Computed values

The reaction Ru(chd)(CO)3 → RuC9H8O3(NH2)* (in which the surface's Si-N bond parts, with what it took from the surface in brackets; Ru(chd)(CO)3 = tricarbonyl(1,3-cyclohexadiene)ruthenium) at a full inhibitor layer of acetylacetone (enol) (bound by Hacac + NH2* → C5H7O2* + NH3; 3.4 per nm²) on a-Si3N4 with an areal density of 4.3 per nm² for NH2 and 4.3 per nm² for NH (slab cell with a surface area of 1.16 nm²) was studied in r2SCAN+rVV10 (remark: not checked against measurements; from a constrained structure, not a true saddle; its edge-sharing tetrahedra may be unusually reactive; one patch of a glass that a learned potential made; the slab has a lower form), where its transition-state energy relative to the separated reactants equals 3.86 eV, its transition-state energy relative to the adsorbed state equals 4.49 eV and its increase in TS energy caused by the inhibitor, relative to the uninhibited surface, each at its best site equals 2.94 eV.
The reaction [C2F3O2]* + HfCl4 → Cl* + [C2F3O2]HfCl3 at a full inhibitor layer of CF3COOH (bound by CF3COOH + OH* → C2O2F3* + H2O; 3.4 per nm²) on amorphous SiO2 with 4.1 OH per nm² (1.45 nm² cell) was studied in rev-vdW-DF2//r2SCAN+rVV10 (remark: not checked against measurements; an unconfirmed saddle; one patch of a glass that a learned potential made; the slab has a lower form), where its transition-state energy relative to the separated reactants equals 0.69 eV and its transition-state energy relative to the adsorbed state equals 1.22 eV.
The reaction [C2H5O]* + MoF6 → F* + [C2H5O]MoF5 at a full inhibitor layer of ethanol (bound by EtOH → C2H5O* + ½ H2; 6.7 per nm²) on bare (100) face of TiN (slab cell with a surface area of 1.78 nm²) was studied in rev-vdW-DF2//r2SCAN+rVV10 (remark: not checked against measurements; from a constrained structure, not a true saddle), where its transition-state energy relative to the separated reactants equals 0.40 eV.
Within rev-vdW-DF2//r2SCAN+rVV10, the reaction [C6H5S]* + MoCl5 → Cl* + [C6H5S]MoCl4 at a full inhibitor layer of benzenethiol (bound by PhSH + OH* → C6H5S* + H2O; 2.7 per nm²), less one molecule per cell, on a-Al2O3 with an OH site density of 7.2 sites/nm² (slab cell with a surface area of 1.11 nm²) (remark: not checked against measurements; an unconfirmed saddle; one patch of a glass that a learned potential made; the slab has a lower form) is found to have a transition-state energy relative to the separated reactants of -0.93 eV and a transition-state energy relative to the adsorbed state of 0.61 eV.
Within rev-vdW-DF2//r2SCAN+rVV10, the reaction HfCp(NMe2)3 → Hf(C5H5)(NMe2)2* + NMe2* (HfCp(NMe2)3 = (cyclopentadienyl)tris(dimethylamido)hafnium) at a full inhibitor layer of benzaldehyde (bound by benzaldehyde → C7H5O* + ½ H2; 2.0 per nm²) on clean (110) facet of W (slab cell with a surface area of 1.48 nm²) (remark: not checked against measurements; from a constrained structure, not a true saddle; the inhibitors move aside, over an unknown barrier) is found to have a transition-state energy relative to the separated reactants of 2.46 eV, a transition-state energy relative to the adsorbed state of 3.27 eV and an increase in TS energy caused by the inhibitor, relative to the uninhibited surface, each at its best site of 4.84 eV.
Within optB88-vdW//r2SCAN+rVV10, the reaction Ru(tmm)(CO)3 → Ru(tmm)(CO)2* + CO* (Ru(tmm)(CO)3 = tricarbonyl(trimethylenemethane)ruthenium) at a full inhibitor layer of acetic acid (bound by AcOH → C2H3O2* + ½ H2; 7.6 per nm²) on clean (0001) facet of Ru (slab cell with a surface area of 1.57 nm²) (remark: not checked against measurements; a surface atom is drawn up, over an unknown barrier; from a constrained structure, not a true saddle; its electronic state is in doubt; other bonds change too) is found to have a transition-state energy relative to the separated reactants of 5.40 eV, a transition-state energy relative to the adsorbed state of 5.88 eV and an increase in TS energy caused by the inhibitor, relative to the uninhibited surface, each at its best site of 8.55 eV.